DFT results

formula & case & functional & remark & result \\
\hline
amorphous indium gallium zinc oxide with an atomic ratio of In:Ga:Zn = 1:1:4 & O atom (neighbours Ga at 1.82 Å (which has 4 O), Zn at 1.96 Å (4 O), Zn at 1.98 Å (4 O)), pristine, quenched model 1, 1 eV broadening, energies calibrated against the measured ZnO peak & r2SCAN with a full core hole & not checked against measurements; a learned potential made the glass & peak cross-section of the O K-edge absorption (1st of 3 peaks) 1.05 Mb; peak cross-section of the O K-edge absorption (2nd of 3 peaks) 1.02 Mb; peak cross-section of the O K-edge absorption (3rd of 3 peaks) 0.42 Mb \\
amorphous InGaZnO4 & O atom (neighbours In at 2.07 Å (which has 6 O), In at 2.12 Å (6 O), In at 2.21 Å (6 O)), defect-free, quenched sample 6, 1 eV broadening, energy scale calibrated to ZnO's measured peak & LAK with a full core hole on r2SCAN geometries & not checked against measurements; a learned potential made the glass & peak cross-section of the O K-edge absorption (1st of 2 peaks) 1.07 Mb; peak cross-section of the O K-edge absorption (2nd of 2 peaks) 0.75 Mb \\
amorphous In-Zn oxide (In:Zn = 1:3) & O atom (neighbours Zn at 1.96 Å (which has 4 O), Zn at 1.97 Å (4 O), Zn at 2.04 Å (4 O), In at 2.10 Å (6 O)), defect-free, quenched sample 3, 1 eV broadening, energy scale calibrated to ZnO's measured peak & r2SCAN with half a core hole & not checked against measurements; a learned potential made the glass & peak cross-section of the O K-edge absorption (1st of 2 peaks) 0.76 Mb; peak cross-section of the O K-edge absorption (2nd of 2 peaks) 1.10 Mb \\
amorphous indium gallium zinc oxide with an atomic ratio of In:Ga:Zn = 1:3:6 & O atom (neighbours Zn at 1.98 Å (which has 4 O), Zn at 2.01 Å (3 O), Zn at 2.03 Å (4 O), In at 2.09 Å (4 O)), pristine, quenched model 1, 1 eV broadening, energies calibrated against the measured ZnO peak & LAK with a full core hole on r2SCAN geometries & not checked against measurements; a learned potential made the glass & peak cross-section of the O K-edge absorption (1st of 4 peaks) 0.88 Mb; peak cross-section of the O K-edge absorption (2nd of 4 peaks) 1.14 Mb; peak cross-section of the O K-edge absorption (3rd of 4 peaks) 0.37 Mb; peak cross-section of the O K-edge absorption (4th of 4 peaks) 0.34 Mb \\
amorphous indium gallium zinc oxide with an atomic ratio of In:Ga:Zn = 10:1:1 & O atom (neighbours In at 2.04 Å (which has 5 O), In at 2.14 Å (6 O), In at 2.17 Å (6 O)), defect-free melt-quenched model 3, after rearrangement to a lower-energy configuration, 1 eV broadening, energies calibrated against the measured peak of ZnO & LAK with a full core hole on r2SCAN geometries & not checked against measurements; a learned potential made the glass & peak cross-section of the O K-edge absorption (1st of 3 peaks) 1.06 Mb; peak cross-section of the O K-edge absorption (2nd of 3 peaks) 0.74 Mb; peak cross-section of the O K-edge absorption (3rd of 3 peaks) 0.69 Mb \\
amorphous indium gallium zinc oxide with an atomic ratio of In:Ga:Zn = 2:1:2 & O atom (neighbours Zn at 1.91 Å (which has 4 O), Zn at 2.08 Å (4 O), In at 2.09 Å (5 O), In at 2.22 Å (5 O)), pristine, quenched model 3, 1 eV broadening, energies calibrated against the measured ZnO peak & LAK with a full core hole on r2SCAN geometries & not checked against measurements; a learned potential made the glass & peak cross-section of the O K-edge absorption (1st of 3 peaks) 0.99 Mb; peak cross-section of the O K-edge absorption (2nd of 3 peaks) 0.82 Mb; peak cross-section of the O K-edge absorption (3rd of 3 peaks) 0.54 Mb \\
amorphous indium gallium zinc oxide with an atomic ratio of In:Ga:Zn = 2:1:1 & O atom (neighbours Zn at 1.94 Å (which has 4 O), In at 2.05 Å (6 O), In at 2.11 Å (6 O)), pristine, quenched model 4, 1 eV broadening, energies calibrated against the measured ZnO peak & r2SCAN with a full core hole & not checked against measurements; a learned potential made the glass & peak cross-section of the O K-edge absorption (1st of 4 peaks) 0.86 Mb; peak cross-section of the O K-edge absorption (2nd of 4 peaks) 0.59 Mb; peak cross-section of the O K-edge absorption (3rd of 4 peaks) 0.64 Mb; peak cross-section of the O K-edge absorption (4th of 4 peaks) 0.51 Mb \\
amorphous In-Ga-Zn oxide (In:Ga:Zn = 4:2:3) & O atom (neighbours Ga at 1.81 Å (which has 4 O), Ga at 1.87 Å (4 O), Ga at 1.91 Å (4 O); 2.42 Å from the defect) at an O vacancy (charge +2; the missing O was bonded to 2 In and 2 Ga; nearest metals Ga at 2.3 Å, In at 2.3 Å, Ga at 2.6 Å, In at 2.6 Å and In at 3.4 Å), 1 eV broadening, energy scale calibrated to ZnO's measured peak & LAK with a full core hole on r2SCAN geometries & not checked against measurements; a learned potential made the glass & peak cross-section of the O K-edge absorption (1st of 3 peaks) 1.28 Mb; peak cross-section of the O K-edge absorption (2nd of 3 peaks) 1.06 Mb; peak cross-section of the O K-edge absorption (3rd of 3 peaks) 0.34 Mb \\
amorphous indium gallium zinc oxide with an atomic ratio of In:Ga:Zn = 3:1:2 & O atom (of a hydroxyl; neighbours In at 2.21 Å (which has 6 O), In at 2.21 Å (5 O), In at 2.21 Å (6 O); H at 0.999 Å; 1.0 Å from the defect) at interstitial H (charge +1; as a hydroxyl; nearest metals Ga at 2.4 Å, In at 2.6 Å, In at 2.6 Å, Zn at 2.7 Å and In at 2.8 Å), broadening of 1 eV, energy axis shifted so the ZnO peak matches experiment & r2SCAN with a full core hole & not checked against measurements; a learned potential made the glass & peak cross-section of the O K-edge absorption (1st of 2 peaks) 0.69 Mb; peak cross-section of the O K-edge absorption (2nd of 2 peaks) 1.66 Mb \\
amorphous indium zinc oxide with an atomic In:Zn ratio of 1:1 & O atom (of a hydroxyl; neighbours Zn at 1.96 Å (which has 5 O), Zn at 2.05 Å (4 O), In at 2.25 Å (5 O); H at 0.976 Å; 0.98 Å from the defect) at interstitial H (charge +1; as a hydroxyl; nearest metals Zn at 2.3 Å, Zn at 2.5 Å, In at 2.7 Å, Zn at 2.7 Å and In at 2.9 Å), broadening of 1 eV, energy axis shifted so the ZnO peak matches experiment & r2SCAN with half a core hole & not checked against measurements; a learned potential made the glass; includes a lasting rearrangement of the glass & peak cross-section of the O K-edge absorption (1st of 3 peaks) 1.43 Mb; peak cross-section of the O K-edge absorption (2nd of 3 peaks) 0.64 Mb; peak cross-section of the O K-edge absorption (3rd of 3 peaks) 0.43 Mb \\
amorphous indium gallium oxide with an atomic In:Ga ratio of 1:1 & O atom (neighbours Ga at 1.86 Å (which has 4 O), In at 2.12 Å (5 O), In at 2.24 Å (6 O), In at 2.59 Å (6 O)), pristine, quenched model 2, 1 eV broadening, energies calibrated against the measured ZnO peak & r2SCAN with a full core hole & not checked against measurements; a learned potential made the glass & peak cross-section of the O K-edge absorption (1st of 3 peaks) 1.11 Mb; peak cross-section of the O K-edge absorption (2nd of 3 peaks) 0.84 Mb; peak cross-section of the O K-edge absorption (3rd of 3 peaks) 0.37 Mb \\
amorphous indium gallium zinc oxide with an atomic ratio of In:Ga:Zn = 1:3:2 & O atom (neighbours Ga at 1.90 Å (which has 5 O), Ga at 1.94 Å (4 O), Zn at 2.18 Å (4 O), In at 2.25 Å (5 O); 1.91 Å from the defect) at an O vacancy (charge +2; the missing O was bonded to 3 Ga; nearest metals Ga at 1.9 Å, Ga at 1.9 Å, Ga at 2.4 Å, Zn at 2.7 Å and Zn at 3.1 Å), broadening of 1 eV, energy axis shifted so the ZnO peak matches experiment & r2SCAN with a full core hole & not checked against measurements; a learned potential made the glass & peak cross-section of the O K-edge absorption (1st of 3 peaks) 1.32 Mb; peak cross-section of the O K-edge absorption (2nd of 3 peaks) 0.79 Mb; peak cross-section of the O K-edge absorption (3rd of 3 peaks) 0.58 Mb \\
amorphous Ga$_{2}$O$_{3}$ (a-Ga$_{2}$O$_{3}$) & O atom (neighbours Ga at 1.78 Å (which has 4 O), Ga at 1.78 Å (4 O); 3.63 Å from the defect) at an O vacancy (charge 0; the missing O was bonded to 3 Ga; nearest metals Ga at 1.3 Å, Ga at 1.7 Å, Ga at 2.4 Å, Ga at 3.3 Å and Ga at 3.7 Å), broadening of 1 eV, energy axis shifted so the ZnO peak matches experiment & r2SCAN with half a core hole & not checked against measurements; a learned potential made the glass & peak cross-section of the O K-edge absorption (1st of 3 peaks) 0.93 Mb; peak cross-section of the O K-edge absorption (2nd of 3 peaks) 0.86 Mb; peak cross-section of the O K-edge absorption (3rd of 3 peaks) 0.68 Mb \\
amorphous In$_{2}$O$_{3}$ (a-In$_{2}$O$_{3}$) & O atom (neighbours In at 2.12 Å (which has 6 O), In at 2.12 Å (6 O), In at 2.13 Å (6 O)), pristine, quenched model 4, 1 eV broadening, energies calibrated against the measured ZnO peak & r2SCAN with a full core hole & not checked against measurements; a learned potential made the glass & peak cross-section of the O K-edge absorption (1st of 3 peaks) 1.12 Mb; peak cross-section of the O K-edge absorption (2nd of 3 peaks) 0.71 Mb; peak cross-section of the O K-edge absorption (3rd of 3 peaks) 0.69 Mb \\
amorphous indium gallium zinc oxide with an atomic ratio of In:Ga:Zn = 5:1:3 & O atom (neighbours Zn at 1.88 Å (which has 4 O), Ga at 1.90 Å (4 O), Zn at 1.96 Å (4 O), Zn at 2.04 Å (4 O)), pristine, quenched model 2, 1 eV broadening, energies calibrated against the measured ZnO peak & LAK with a full core hole on r2SCAN geometries & not checked against measurements; a learned potential made the glass & peak cross-section of the O K-edge absorption (1st of 3 peaks) 1.28 Mb; peak cross-section of the O K-edge absorption (2nd of 3 peaks) 0.47 Mb; peak cross-section of the O K-edge absorption (3rd of 3 peaks) 0.38 Mb \\
amorphous In-Ga oxide (In:Ga = 3:1) & O atom (of a hydroxyl; neighbours Ga at 1.91 Å (which has 4 O), In at 2.22 Å (6 O), In at 2.27 Å (6 O); H at 0.994 Å; 0.99 Å from the defect) at interstitial H (charge +1; as a hydroxyl; nearest metals Ga at 2.3 Å, In at 2.6 Å, In at 2.8 Å, In at 3.0 Å and In at 3.0 Å), 1 eV broadening, energy scale calibrated to ZnO's measured peak & r2SCAN with half a core hole & not checked against measurements; a learned potential made the glass & peak cross-section of the O K-edge absorption (the only peak) 1.71 Mb \\
amorphous indium gallium zinc oxide with an atomic ratio of In:Ga:Zn = 1:2:1 & O atom (neighbours Ga at 1.83 Å (which has 4 O), In at 2.10 Å (6 O), In at 2.14 Å (5 O)), pristine, quenched model 4, 1 eV broadening, energies calibrated against the measured ZnO peak & LAK with a full core hole on r2SCAN geometries & not checked against measurements; a learned potential made the glass & peak cross-section of the O K-edge absorption (1st of 4 peaks) 1.00 Mb; peak cross-section of the O K-edge absorption (2nd of 4 peaks) 0.66 Mb; peak cross-section of the O K-edge absorption (3rd of 4 peaks) 0.42 Mb; peak cross-section of the O K-edge absorption (4th of 4 peaks) 0.40 Mb \\
amorphous indium gallium zinc oxide with an atomic ratio of In:Ga:Zn = 3:1:1 & mean spectrum of 8 random O atoms, pristine, quenched model 3, 1 eV broadening, energies calibrated against the measured ZnO peak & r2SCAN with a full core hole & not checked against measurements; a learned potential made the glass & peak cross-section of the O K-edge absorption (1st of 2 peaks) 0.95 Mb; peak cross-section of the O K-edge absorption (2nd of 2 peaks) 0.78 Mb \\
amorphous indium gallium zinc oxide with an atomic ratio of In:Ga:Zn = 1:1:2 & O atom (neighbours Ga at 1.84 Å (which has 4 O), Zn at 1.91 Å (4 O), In at 2.12 Å (5 O)), pristine, quenched model 3, 1 eV broadening, energies calibrated against the measured ZnO peak & LAK with a full core hole on r2SCAN geometries & not checked against measurements; a learned potential made the glass & peak cross-section of the O K-edge absorption (1st of 2 peaks) 0.85 Mb; peak cross-section of the O K-edge absorption (2nd of 2 peaks) 1.04 Mb \\